Calculated properties

r2SCAN gives a neutral Li vacancy in LiAg3 (P63/mmc) (under +3% of biaxial strain in the (0001) plane, 24-atom cell, Ag-rich) (remark: doubtful: it includes the strain energy of another functional's geometry) an E_form of 0.92 eV.

PBE+D3(BJ) gives a neutral vacant Al site (Va_Al) (4-fold site) in monoclinic Al₂CS (Cm) (biaxial ε_∥ = -1.6%, (11-20) plane in the ordered lattice's basis, cell size 32 atoms, μ_i at pure-element values) (remark: doubtful: it includes the strain energy of another functional's geometry) an E_form of 3.77 eV.

PBE gives a neutral Ge vacancy in Ge (R-3m) (under +1.6% of biaxial strain in the (111) plane, 32-atom cell, from the pure elements) an E_form of 2.68 eV. In experiments on Ge (diamond cubic, Fd-3m), the vacancy formation energy is 2 eV (approximate, charged vacancies, quenching).

SevenNet-0 (machine-learned potential) gives a neutral Ca vacancy in CaGa2S4 (Cccm) (28-atom cell, from the pure elements) an E_form of 5.65 eV.